Formula	Symmetry	Method	Remark	Highest zone-center phonon [cm⁻¹]
rhombohedral ordered Sn0.5Ge0.5S0.25Se0.75	R-3m	PBE	without LO-TO splitting	207